{"compound": "alpha-quartz SiO2", "space_group": "P3_221, #154", "system": "interstitial oxygen next to interstitial oxygen (O_i–O_i), charge -1, spin 1/2, about C1 symmetry, nucleus: O with 1 O at 1.31 Å and 1 Si at 2.03 Å, part of the defect and with the most spin", "method": "HSE06", "principal ¹⁷O hyperfine value (smallest in size) [MHz]": 43.6, "principal ¹⁷O hyperfine value (middle in size) [MHz]": 47.1, "principal ¹⁷O hyperfine value (largest in size) [MHz]": -228, "core-polarization part of the isotropic ¹⁷O hyperfine coupling [MHz]": 75.2}